Calculated properties

1. antiperovskite Sc3AlC (space group Pm-3m), r2SCAN structure: r2SCAN meta-GGA (remark: its Fermi surface is small, so slight doping could change this greatly) resistivity–mean free path product, constant-λ approximation 164 ×10⁻¹⁶ Ω m²
2. LuRu (space group Pm-3m): HSE06 hybrid DFT (remark: not checked against measurements) resistivity–mean free path product, constant-λ approximation 7.69 ×10⁻¹⁶ Ω m²
3. RhSnZr (space group P-62m), r2SCAN structure: r2SCAN meta-GGA product of bulk resistivity and electron mean free path for current along a, with constant mean free path 235 ×10⁻¹⁶ Ω m², ρ₀λ product along c (constant mean free path approximation) 12.9 ×10⁻¹⁶ Ω m², constant-mean-free-path ρλ (harmonic mean over the three principal axes) 34.9 ×10⁻¹⁶ Ω m²
4. Cu3Au-type PbPd3, r2SCAN structure: r2SCAN with spin–orbit coupling resistivity–mean free path product, constant-λ approximation 78.6 ×10⁻¹⁶ Ω m²
5. alpha-lanthanum dicarbide, r2SCAN structure: r2SCAN with spin–orbit coupling product of bulk resistivity and electron mean free path for current along a, with constant mean free path 15.0 ×10⁻¹⁶ Ω m², ρ₀λ product along c (constant mean free path approximation) 9.69 ×10⁻¹⁶ Ω m², constant-mean-free-path ρλ (harmonic mean over the three principal axes) 12.7 ×10⁻¹⁶ Ω m²
6. Al2Ge2La (space group P-3m1), r2SCAN structure: LAK product of bulk resistivity and electron mean free path for current along a, with constant mean free path 13.6 ×10⁻¹⁶ Ω m², ρ₀λ product along c (constant mean free path approximation) 81.3 ×10⁻¹⁶ Ω m², constant-mean-free-path ρλ (harmonic mean over the three principal axes) 18.9 ×10⁻¹⁶ Ω m²
7. La7Ni3 (space group P63mc), r2SCAN structure: DFT (PBEsol) product of bulk resistivity and electron mean free path for current along a, with constant mean free path 35.0 ×10⁻¹⁶ Ω m², ρ₀λ product along c (constant mean free path approximation) 22.7 ×10⁻¹⁶ Ω m², constant-mean-free-path ρλ (harmonic mean over the three principal axes) 29.7 ×10⁻¹⁶ Ω m²
8. SbSnTi (space group Fddd), r2SCAN structure, axes a < b < c: LAK product of bulk resistivity and electron mean free path for current along a, with constant mean free path 19.6 ×10⁻¹⁶ Ω m², ρλ along the b axis at constant λ 18.4 ×10⁻¹⁶ Ω m², ρ₀λ product along c (constant mean free path approximation) 26.2 ×10⁻¹⁶ Ω m², constant-mean-free-path ρλ (harmonic mean over the three principal axes) 20.9 ×10⁻¹⁶ Ω m²
9. SrGa2 (space group P6/mmm), r2SCAN structure: LAK product of bulk resistivity and electron mean free path for current along a, with constant mean free path 17.2 ×10⁻¹⁶ Ω m², ρ₀λ product along c (constant mean free path approximation) 38.5 ×10⁻¹⁶ Ω m², constant-mean-free-path ρλ (harmonic mean over the three principal axes) 21.1 ×10⁻¹⁶ Ω m²
10. Ir4Sn4Sr3 (space group I-43m), r2SCAN structure: LAK resistivity–mean free path product, constant-λ approximation 29.8 ×10⁻¹⁶ Ω m²
11. LaPt (space group Cmcm): HSE06 hybrid DFT (remark: not checked against measurements) product of bulk resistivity and electron mean free path for current along a, with constant mean free path 12.0 ×10⁻¹⁶ Ω m², ρλ along the b axis at constant λ 16.5 ×10⁻¹⁶ Ω m², ρ₀λ product along c (constant mean free path approximation) 8.81 ×10⁻¹⁶ Ω m², ρλ averaged over directions at constant λ 11.6 ×10⁻¹⁶ Ω m²
12. Pd5In3 (space group Pbam), r2SCAN structure, axes c < a < b: r2SCAN with spin–orbit coupling product of bulk resistivity and electron mean free path for current along a, with constant mean free path 17.4 ×10⁻¹⁶ Ω m², ρλ along the b axis at constant λ 17.3 ×10⁻¹⁶ Ω m², ρ₀λ product along c (constant mean free path approximation) 14.2 ×10⁻¹⁶ Ω m², constant-mean-free-path ρλ (harmonic mean over the three principal axes) 16.2 ×10⁻¹⁶ Ω m²
13. Al3Ir (space group P63/mmc): LAK (remark: not checked against measurements; the lattice has imaginary phonons at 295 K in one or more functionals) product of bulk resistivity and electron mean free path for current along a, with constant mean free path 34.6 ×10⁻¹⁶ Ω m², ρ₀λ product along c (constant mean free path approximation) 19.7 ×10⁻¹⁶ Ω m², ρλ averaged over directions at constant λ 27.7 ×10⁻¹⁶ Ω m²
14. AlAuLu (space group P-62m), r2SCAN structure: r2SCAN with spin–orbit coupling product of bulk resistivity and electron mean free path for current along a, with constant mean free path 26.8 ×10⁻¹⁶ Ω m², ρ₀λ product along c (constant mean free path approximation) 11.3 ×10⁻¹⁶ Ω m², constant-mean-free-path ρλ (harmonic mean over the three principal axes) 18.4 ×10⁻¹⁶ Ω m²
15. LiYGa4 (space group P-6m2), r2SCAN structure: DFT (PBEsol) product of bulk resistivity and electron mean free path for current along a, with constant mean free path 62.7 ×10⁻¹⁶ Ω m², ρ₀λ product along c (constant mean free path approximation) 95.8 ×10⁻¹⁶ Ω m², constant-mean-free-path ρλ (harmonic mean over the three principal axes) 70.9 ×10⁻¹⁶ Ω m²
16. InSr (space group Fdd2), r2SCAN structure, axes c < a < b: HSE06 hybrid DFT (remark: its Fermi surface is small, so slight doping could change this greatly) product of bulk resistivity and electron mean free path for current along a, with constant mean free path 117 ×10⁻¹⁶ Ω m², ρλ along the b axis at constant λ 180 ×10⁻¹⁶ Ω m², ρ₀λ product along c (constant mean free path approximation) 253 ×10⁻¹⁶ Ω m², constant-mean-free-path ρλ (harmonic mean over the three principal axes) 166 ×10⁻¹⁶ Ω m²
17. Cu3Au-type Pt3Zn, r2SCAN structure: DFT (PBEsol) resistivity–mean free path product, constant-λ approximation 6.81 ×10⁻¹⁶ Ω m²
18. GaIY (space group P-3m1), r2SCAN structure: HSE06 hybrid DFT (remark: without dispersion, so weakly bound layers or chains may lie too far apart; its Fermi surface is small, so slight doping could change this greatly) product of bulk resistivity and electron mean free path for current along a, with constant mean free path 126 ×10⁻¹⁶ Ω m², ρ₀λ product along c (constant mean free path approximation) 385 ×10⁻¹⁶ Ω m², constant-mean-free-path ρλ (harmonic mean over the three principal axes) 163 ×10⁻¹⁶ Ω m²
19. Bi2Nb3S6 (space group P63/mcm), r2SCAN structure: r2SCAN with spin–orbit coupling product of bulk resistivity and electron mean free path for current along a, with constant mean free path 33.8 ×10⁻¹⁶ Ω m², ρ₀λ product along c (constant mean free path approximation) 60.1 ×10⁻¹⁶ Ω m², constant-mean-free-path ρλ (harmonic mean over the three principal axes) 39.6 ×10⁻¹⁶ Ω m²
20. YAu2Si2 (space group I4/mmm): LAK (remark: not checked against measurements) product of bulk resistivity and electron mean free path for current along a, with constant mean free path 18.4 ×10⁻¹⁶ Ω m², ρ₀λ product along c (constant mean free path approximation) 16.2 ×10⁻¹⁶ Ω m², ρλ averaged over directions at constant λ 17.6 ×10⁻¹⁶ Ω m²
21. Bi2Ni (space group C2/m), r2SCAN structure, axes b < c < a: DFT (PBEsol) constant-mean-free-path ρλ (harmonic mean over the three principal axes) 17.2 ×10⁻¹⁶ Ω m²
22. Pd3Si (space group Pnma), r2SCAN structure, axes c < a < b: DFT (PBEsol) product of bulk resistivity and electron mean free path for current along a, with constant mean free path 32.3 ×10⁻¹⁶ Ω m², ρλ along the b axis at constant λ 26.9 ×10⁻¹⁶ Ω m², ρ₀λ product along c (constant mean free path approximation) 34.4 ×10⁻¹⁶ Ω m², constant-mean-free-path ρλ (harmonic mean over the three principal axes) 30.9 ×10⁻¹⁶ Ω m²
23. L10 PtZn, r2SCAN structure: r2SCAN with spin–orbit coupling product of bulk resistivity and electron mean free path for current along a, with constant mean free path 13.2 ×10⁻¹⁶ Ω m², ρ₀λ product along c (constant mean free path approximation) 8.35 ×10⁻¹⁶ Ω m², constant-mean-free-path ρλ (harmonic mean over the three principal axes) 11.1 ×10⁻¹⁶ Ω m²
24. IrSiZr (space group Pnma), r2SCAN structure, axes b < a < c: DFT (PBEsol) product of bulk resistivity and electron mean free path for current along a, with constant mean free path 25.2 ×10⁻¹⁶ Ω m², ρλ along the b axis at constant λ 17.4 ×10⁻¹⁶ Ω m², ρ₀λ product along c (constant mean free path approximation) 14.7 ×10⁻¹⁶ Ω m², constant-mean-free-path ρλ (harmonic mean over the three principal axes) 18.1 ×10⁻¹⁶ Ω m²